DFT results

Task: estimate the r2SCAN result for LaScSe2S in Pnma.
Answer: E_f -2.3 eV/atom

Q: What does r2SCAN give for ThPd3 in R-3m?
A: The volume is 19 A^3/atom.

Task: estimate the r2SCAN result for BaCu3Al2 in Cmmm.
Answer: E_f -0.1 eV/atom

Q: What does r2SCAN give for the (103) surface of Sc2ZrN in Immm?
A: The workfunction is 3.1 eV.